Calculated properties

Calculations on a surface O atom (bonded to Si, and to Hf of the adsorbate; 0.2 Å above the adsorbate-free surface's top heavy atom) beside the adsorbed product of the step O-H* + Hf(MeCp)2Me(OMe) → O-Hf(MeCp)2(OMe)* + CH4 on (101) surface of α-cristobalite SiO2 with a single-silanol density of 4.9 nm⁻² (adsorbed at an areal density of 0.61/nm²) with r²SCAN+rVV10 (remark: the product may have lower forms) yield a d_O-Si of 1.60 Å and an O–Hf(ads) bond length of 1.99 Å.